When the reaction Ru(tmm)(CO)3 → C7H5O3Ru* + H* (by C-H scission; Ru(tmm)(CO)3 = tricarbonyl(trimethylenemethane)ruthenium) at a full inhibitor layer of C6H6 (bound by C6H6 → C6H6*; 2.5 per nm²) on bare Ru(0001) (1.57 nm² cell) is calculated with r2SCAN+rVV10 (remark: an inhibitor lifts off the surface, over an unknown barrier; includes a rearrangement of the surface; the inhibitors move aside, over an unknown barrier), the transition-state C–H distance (reacting atoms) is 1.57 Å, the transition-state H–Ru distance (reacting atoms) is 2.95 Å and the transition-state C–Ru distance (reacting atoms) is 2.12 Å.